a-InGaZnO (In:Ga:Zn = 3:1:1), O atom (bonded to 3 Ga; 3.03 Å from the defect) at an O vacancy holding one H (charge -1; as H on metal; the missing O was bonded to 2 In and 2 Zn; nearest metals Zn at 1.7 Å, Zn at 1.9 Å, In at 2.4 Å, Zn at 2.5 Å and Ga at 3.2 Å); LAK on r2SCAN geometries (remark: such values missed their lab check; a learned potential made the glass; it may ionize in a larger cell; metals trap two of the electrons, and in HSE06 such forms are almost never as stable as charge +1; includes a lasting rearrangement of the glass); ¹⁷O C_Q: 5.65 MHz
hydroxylated wurtzite ZnO(0001) with a bridging OH density of 5.6 × 10¹⁴ cm⁻², Cl atom (bonded to Hf) of intact adsorbed HfCl4, at a coverage of 0.92/nm²; HSE06 ΔSCF on r2SCAN+rVV10 geometries (remark: not checked against measurements; the slab has an unscreened polarization field; a bond of the surface opens); EB(Cl 2p3/2) − EB(Cl 2p3/2, Cl bonded to Hf in HfCl4 gas): -3.59 eV
cubic O3Y2, H_i–Zr_Y pair, charge -1, C1 symmetry, local vibrational mode: the 3rd highest of 3; PBEsol at r2SCAN's lattice; harmonic vibrational wavenumber: 932 cm^-1
elementary step Si2H6* → SiH3SiH2* + H* on the Si termination of Mo3Si(110) at 5.9 nm⁻² I precoverage, cell cross-section 1.35 nm^2; harmonic transition-state theory on r2SCAN+rVV10//rev-vdW-DF2 (remark: the same calculation in rev-vdW-DF2 missed its lab check on clean surfaces' barriers; getting through the layer probably has a higher barrier); 300 °C reverse rate constant per site at unit coverages, log10(k/s⁻¹): 10.5; log10 of the probability of reaction per impinging gas molecule at 300 °C, provided the layer does not block it: -5.0
AsGa, S_As–Mg_Ga pair, charge 0, C3v symmetry, local vibrational mode: the 2nd highest of 2, 2-fold degenerate; r²SCAN; ²⁴Mg → ²⁶Mg isotope shift of the harmonic frequency (defect Mg atom substituted): -9.2 cm^-1
outward diffusion of C at the ferromagnetic Co(0001) surface, 2.1 C atoms/nm², from its most stable site 2.15 to 4.3 Å deep to that up to 2.15 Å deep; BEEF-vdW + harmonic transition-state theory on rescaled rev-vdW-DF2 geometries and vibrations (remark: the same calculation in rev-vdW-DF2 missed its lab check; a lower route may have been missed); rate constant at 200 °C expressed as log₁₀(k/s⁻¹): -5.7; rate constant at 300 °C expressed as log₁₀(k/s⁻¹): -2.4; rate constant at 400 °C expressed as log₁₀(k/s⁻¹): -0.1
clean TiN(100), Si atom (in C4H12NSi; bonded to 2 H and N, and to N of the surface) of the adsorbed product of the step SiH2(NHtBu)2 → SiH2(NHtBu)* + NHtBu*, at a coverage of 0.86/nm²; RPBE ΔSCF on r2SCAN+rVV10 geometries (remark: its lab check passed, but had no case like this; the program warned about the relaxation's electronic state; the product may have lower forms; the hole is probably overscreened in this small cell); Si 2p3/2 core-level binding energy relative to EF (calibrated against one experimental peak): 101.97 eV
wurtzite GaN with Mg on 6.25% of the cation sites and Mo on 2.08% of the cation sites, stress-free, one quasi-random Ga44Mg3MoN48 cell, uniform polarization reversal through the layered hexagonal structure; HSE06 on r2SCAN+rVV10 geometries (remark: not checked against measurements); polarization switching barrier: 414.9 meV per formula unit
a-InZnO (In:Zn = 5:1), O atom (neighbours In at 2.08 Å (which has 4 O), In at 2.20 Å (5 O), In at 2.23 Å (5 O), In at 2.23 Å (6 O); 2.69 Å from the defect) at an O vacancy holding one H (charge +1; as H on metal; the missing O was bonded to 2 In and 2 Zn; nearest metals Zn at 1.9 Å, In at 2.2 Å, In at 2.3 Å, Zn at 2.7 Å and In at 3.8 Å); HSE06 ΔSCF on r2SCAN geometries (remark: not checked against measurements; a learned potential made the glass; without the cell's charged background, about 0.2 eV higher per unit of positive charge); O 1s chemical shift in binding energy, referenced to the average of all O sites in the defect-free film: 0.21 eV
metathesis reaction Ga(CH3)3 + SiF4 → Ga(CH3)2F + SiF3CH3 in the gas phase; ωB97M-V//ωB97X-D3(BJ); Eckart transmission coefficient for the highest-energy transition state at 100 °C: 1; Eckart transmission coefficient for the highest-energy transition state at 200 °C: 1; Eckart transmission coefficient for the highest-energy transition state at 300 °C: 1; Eckart transmission coefficient for the highest-energy transition state at 400 °C: 1
α-cristobalite SiO2(101) with 4.9 single silanols per nm², band of the Si-O stretch of OH bonded to Ru and Si (mixed with the bend of CH bonded to two C and Ru; one mode per cell) at the reacting site after the step O-H* + RuCp2 → O-Ru(C5H5)* + CpH, 1.6 nm² cell; r2SCAN+rVV10 (remark: the product may have lower forms); average interatomic distance in the bonds that stretch: 1.660 angstrom; Cartesian harmonic force constant k coupling the two atoms along their bond: 21.0 eV/Å²; participation of the named motion in the band: 45 %
bare Si(001)-2×1, band of the Si-Ge stretch of GeH2 bonded to C and Si (mixed with the motion of the slab's own bonds; rock of GeH2 bonded to C and Si; one mode per cell) at the reacting site after the step GeH3CH3(g) → GeH2CH3* + H* (at the two atoms of one dimer (bare Si and bare Si)), supercell cross-section 2.4 nm²; rev-vdW-DF2 (remark: the product may have lower forms); average interatomic distance in the bonds that stretch: 2.396 angstrom
elementary step CCHCHCHCC* + * → CCHCHCHC* + C* on Pt(111); harmonic transition-state theory on optB88-vdW//rev-vdW-DF2 (remark: the same calculation in rev-vdW-DF2 missed its lab check on barriers); decadic logarithm of the forward rate coefficient in s⁻¹ at 200 °C: 0.2; decadic logarithm of the forward rate coefficient in s⁻¹ at 300 °C: 2.5; decadic logarithm of the forward rate coefficient in s⁻¹ at 400 °C: 4.0; 300 °C reverse rate constant per site at unit coverages, log10(k/s⁻¹): -1.1
single Ag adatom on Mo(110) with both in-plane lattice constants reduced by 3%; RPBE (remark: the same calculation in r2SCAN+rVV10 missed its lab check on metal adatoms); adsorption energy relative to the free atom (negative = bound): -2.265 eV
amorphous InGaZnO4 generated with a cooling rate of 3 K/ps, In atom (neighbours O at 2.05, 2.08, 2.09, 2.26 and 2.45 Å; nearest metal Zn at 2.92 Å; 6.3 Å from the defect) at an O vacancy holding one H (charge 0; as H on metal; the missing O was bonded to 2 In and 1 Ga; nearest metals Ga at 1.7 Å, In at 2.0 Å, In at 2.4 Å, Ga at 3.3 Å and Zn at 3.4 Å); LAK on r2SCAN geometries (remark: not checked against measurements; a learned potential made the glass; it may ionize in a larger cell; the isotropic part lacks core polarization; this form is never the stable one in HSE06); ¹¹⁵In Fermi contact hyperfine coupling: 243 MHz; weakest principal hyperfine coupling to the indium-115 nucleus: 238 MHz; A_mid(¹¹⁵In) (hyperfine principal value of intermediate magnitude): 238 MHz; principal ¹¹⁵In hyperfine coupling constant of greatest magnitude: 253 MHz
Si(GeH3)(OH)2-GeH3 + H2O2 reaction in water (Si–Ge bond oxidation, cluster model of SiGe), 1 extra explicit H2O, 1 M etchant, multistep oxidation; LC-ωPBE-D3(BJ)/SMD//B3LYP-D4 (remark: this method missed its lab check); G_rel of the reactant complex (RC) at 25 °C, with the infinitely separated reactants set to zero: 25.9 kJ mol⁻¹; Gibbs activation energy ΔG‡ of TS1 measured from the separate reactants (2 H transfers with formation of the Si-O bond, 25 °C): 116.5 kJ mol⁻¹; free energy of the adduct intermediate relative to the isolated reactants at 25 °C: 83.4 kJ mol⁻¹; relative free energy ΔG of transition state 2 (H transfer accompanying Ge–O formation and rupture of Si–Ge and O–O) at 25 °C with the separated reactants taken as zero: 107.1 kJ mol⁻¹; Gibbs free energy of the product complex relative to the separated reactants at 25 °C: -448.6 kJ mol⁻¹
cubic Al (Fm-3m), random substitution of aluminum by magnesium, concentration of 5.8 per 100 host sites; r2SCAN on PBEsol geometries; approx. Al share of PDOS(EF): 96 %; approx. Mg share of PDOS(EF): 4 %
gas-phase dissociative ionization e⁻ + SbCl3(OMe2) → SbCl2(OMe2)⁺ + Cl + 2 e⁻; CCSD(T)//ωB97X-D3(BJ) (remark: not checked against measurements); thermodynamic threshold (T = 0 K): 10.05 eV
ZrS2-supported PtSSe layer (Se-Pt-S upward) in AbC BaC registry, stacking order: bottom → top, anions: uppercase, in-plane lattices: strained to match; optB86b-vdW (remark: not checked against measurements); potential step (top vacuum minus bottom vacuum): -778.0 mV; interlayer C-mode frequency (rigid-layer approximation): 12.8 cm^-1; rigid-layer breathing mode frequency: 31.4 cm^-1
gas-phase ligand exchange Sc(Me-amd)3 + BH3 → ScH(Me-amd)2 + BH2N(C(CH3)(NCH3))(CH3), Me-amd: N,N'-dimethylacetamidinate; transition-state theory with Eckart tunneling on PBE0-D3(BJ)//ωB97X-D3(BJ) (remark: not checked against measurements; a lower saddle may exist; overstated, as the saddle lies below the reactants; the pair may be trapped as a complex); log10 of the high-pressure-limit rate constant (cm³ molecule⁻¹ s⁻¹) at 100 °C: -15.2; log10 of the high-pressure-limit rate constant (cm³ molecule⁻¹ s⁻¹) at 200 °C: -14.9; log10 of the high-pressure-limit rate constant (cm³ molecule⁻¹ s⁻¹) at 300 °C: -14.7; log10 of the high-pressure-limit rate constant (cm³ molecule⁻¹ s⁻¹) at 400 °C: -14.5
first transition state in the aqueous cleavage of the Si-Si bond of SiH(OSiH3)2-SiH3 (a cluster model of silicon's native oxide) by water (helped by NH3), 3 further explicit waters, etchant at 1 mol/L, associative path; at this point: Si-O forms and H transfer; ωB97M-V/SMD//B3LYP-D4; Si–Si(leaving group) Wiberg bond index: 0.92; IAO charge on the central Si atom: 1.19 e; IAO atomic charge on the departing Si atom: 0.30 e; WBI of the forming Si–O bond: 0.33
InP, O_P–Mg_In pair, charge 0, C3v symmetry, local vibrational mode: the 3rd highest of 4, shared by the defect's Mg and O, in a phonon gap; RPBE at r2SCAN's lattice (remark: its lab check passed, but had no case like this); ω_harm (64-site cell, 1 k-point): 212 cm^-1
gaseous Sb(NMe2), name: (dimethylamido)antimony; binary-encounter-Bethe (BEB) theory on G0W0 levels//ωB97X-D3(BJ) (remark: this method missed its lab check; a ground state's spin is unsure); peak value of the total electron ionisation cross-section Q_ion: 13.8 Å²
antipolar orthorhombic (Pbca) ZrO2 with Ti on 12.5% of the cation sites, clamped to the polar phase's (111) plane at +2% biaxial strain, in its own lowest orientation, one quasi-random Zr28Ti4O64 cell; r²SCAN (remark: not checked against measurements); shortest lattice parameter of the pseudocubic cell: 5.055 angstrom; middle pseudocubic lattice parameter: 5.109 angstrom; longest pseudocubic lattice parameter: 5.297 angstrom